DFT results

Formula, System, Functional, Remark, Mean ICOHP of the intact back bonds to Al before the modification (surface O bonded to 1 H of the added atoms) [eV], Mean ICOHP of the intact back bonds to Al after the modification (surface O bonded to 1 H of the added atoms) [eV]
α-Al₂O₃(1-102) (initially bare) at a coverage of 6.6 HBr/nm², simulation cell with a 1.22 nm² cross-section parallel to the surface, r2SCAN+rVV10, "a rebuilt layer, which a real surface needn't reach; from a provisional projection", -5.41, -4.16